Computed values

LiCaSbSiO6 (P42/n), (102) surface
functional: DFT-r2SCAN
remark: may be polar
γ_surf: 1.36 J/m2

orthorhombic Na2PdP2 (Cmcm)
functional: r2SCAN+rVV10
net magnetic moment μ: 0.00 μB per atom

Mg3TaON3 (R3m)
functional: TASK
calculated Eg,dir^TASK − Eg,fund^TASK: 0.02 eV

monoclinic GdSiBO5 (P21/c)
functional: DFT-HSE06
calculated direct gap Eg^dir: 7.23 eV
calculated band gap including spin-orbit coupling: 6.90 eV

half-Heusler LiGaSn
functional: r2SCAN+rVV10
net magnetic moment μ: 0.00 μB per atom

half-Heusler TiNiSn, (331) facet, treated as non-magnetic
functional: DFT-r2SCAN
remark: may be polar
γ_surf: 2.09 J/m2

hexagonal Cu3ScGa2O6 (P63/mcm)
functional: r2SCAN+U
scattering efficiency S of the strongest band at Raman shifts above 50 cm⁻¹: 52.6 10⁻⁹ per cm and steradian
differential Raman cross-section per unit volume summed over all non-LO lines above 50 cm⁻¹: 202.2 10⁻⁹ per cm and steradian
integrated intensity of the strongest Raman mode normalized to the total spectral area: 26 %
frequency of the highest optical mode at q = 0 neglecting LO–TO splitting: 754 cm-1

Sr3ScAs3 (Cmce)
functional: DFT-HSE06
calculated direct gap Eg^dir: 1.95 eV

tetragonal LiVRuSi (P4/nmm)
functional: DFT-r2SCAN
net magnetic moment μ: 0.00 μB per atom

trigonal IrGe4 (P3121)
functional: DFT-r2SCAN
shear modulus G: 69 GPa
tensile modulus: 174 GPa

monoclinic Ga2Si2O7 (C2/m)
functional: DFT-r2SCAN
V/N: 10.4 Å3/atom

cubic Gd2Si2O7 (Fd-3m)
functional: HSE06, on the structure from r2SCAN
high-frequency dielectric constant ε∞: 3.82

cubic MgTi3N4 (Pm-3m)
functional: DFT-r2SCAN
minimum plasma energy over polarizations: 5.59 eV
intermediate principal plasma energy normalized to the largest: 1
planar-surface αs: 49 %
visible light transmittance of a film 10 nm thick: 69 %
localised surface plasmon Q factor (−ε1/ε2) for 633 nm light: 0.00
R at 633 nm: 10 %

orthorhombic Na7C8S3 (Pmm2)
functional: DFT-r2SCAN
formation enthalpy: -0.59 eV/atom

AgFeGe2O6 (C2/c), temperature: 300
functional: Boltzmann equation in r2SCAN+U
remark: without scattering by spins
average lattice thermal conductivity at 300 K (r2SCAN+U): 2.15 W m⁻¹ K⁻¹
lowest directional κL at 300 K (r2SCAN+U, phonon BTE): 1.98 W m⁻¹ K⁻¹
κL,max/κL,min at 300 K from the r²SCAN+U phonon BTE: 1.24

Cr9O14 (R32)
functional: r2SCAN+U
V/N: 10.6 Å3/atom

triclinic HgHfV2O8 (P-1)
functional: r2SCAN+U
formation enthalpy: -2.40 eV/atom

Sc3ZrAu4 (Im-3m), (110) surface
functional: DFT-r2SCAN
γ_surf: 1.27 J/m2

cubic Cu3Au3Nb2Se8 (P-43m)
functional: DFT-r2SCAN
shear modulus G: 21 GPa
tensile modulus: 52 GPa

trigonal Ti2Be2C3 (P-3m1), (01-17) facet
functional: DFT-r2SCAN
γ_surf: 1.93 J/m2

Bi2MgO6 (P321), temperature: 300, grain: 50
functional: Boltzmann equation in PET-MAD, on a structure that the potential relaxed and DFT didn't
mean phonon thermal conductivity κph at 300 K and 50 nm grain size from the Boltzmann transport equation with a machine-learned interatomic potential: 2.09 W m⁻¹ K⁻¹

rhombohedral Na3Ti4O8 (R-3m)
functional: DFT-r2SCAN
calculated VBM–CBM gap: 0.00 eV

tetragonal Ca3Ta2Si (P4/nmm)
functional: DFT-r2SCAN
Fermi velocity (RMS average): 3.31 10⁵ m/s
plasma energy along the a direction: 3.10 eV
ħω_p,b: 3.10 eV
plasma frequency ωp along c: 1.61 eV

triclinic Zn2FeWO6 (P1)
functional: r2SCAN+U
net magnetic moment μ: 0.00 μB per atom

monoclinic ScSbO4 (P2/c)
functional: DFT-HSE06
calculated direct gap Eg^dir: 4.80 eV

orthorhombic RuTeSe (Pmn21)
functional: DFT-r2SCAN
formation enthalpy: -0.44 eV/atom

monoclinic GeSbTe3 (Pc)
functional: AMSET without the carriers' screening of phonons (r2SCAN's bands fitted to HSE06's, with spin-orbit coupling)
μp at 600 K from AMSET: 1 cm²/Vs
peak thermoelectric power factor (PF) for holes calculated with AMSET at 600 K: 1.7 μW/(cm K²)
Seebeck coefficient calculated with AMSET at 600 K and a hole concentration of 10¹⁹ cm⁻³: 499 μV/K
maximum p-type thermoelectric figure of merit at 600 K (assumed κL): 0.10
AMSET hole mobility along the second-best axis at 600 K: 1 cm²/Vs
1/τ_POP (holes, pure crystal, 600 K): 301.5 per ps

Ni3S2 (R32), no spin
functional: DFT-r2SCAN
formation enthalpy: -0.43 eV/atom
measured: Ni3S2 (hexagonal, R32): formation enthalpy = -216.3 kJ/mol (298 K)

tetragonal CaSnBi2 (I-42d)
functional: r2SCAN+rVV10
net magnetic moment μ: 0.00 μB per atom

LuCuO2 (P63/mmc)
functional: DFT-r2SCAN
formation enthalpy: -2.58 eV/atom

tetragonal Nb3Mo2Ru2Ga2 (I4/mmm)
functional: DFT-PBEsol
formation enthalpy: -0.27 eV/atom

triclinic ScSeS (P-1)
functional: phonons at Γ and the response to a field (r2SCAN)
total (electronic + ionic) dielectric constant passed to AMSET: 19.4
effective PO phonon energy ħω_PO: 35 meV